Computed values

VTiO$_4$ in P2/c, No. 13
functional: r2SCAN+U
density: 4.49 g/cm^3

Sn$_2$BaP$_2$ in R$\bar{3}$m, No. 166
functional: DFT (r2SCAN)
elongation of the equilibrium crystal shape: 1
flatness of the Wulff polyhedron: 1.62
proportion of the equilibrium particle surface occupied by the dominant facet type: 51 %
mean specific surface energy of the Wulff polyhedron: 0.27 J m-2
formation energy ΔE$_f$ for a 5 nm crystallite: -0.518 eV per atom
sphericity of the Wulff shape: 0.82

MoTa$_5$(111) surface in P4/mmm, No. 123
functional: DFT (r2SCAN)
E$_{surf}$: 2.85 J m-2

TaCuNa$_2$Se$_4$ in P$\bar{4}$2m, No. 111
functional: DFT (r2SCAN)
atomic volume: 36.1 Å3/atom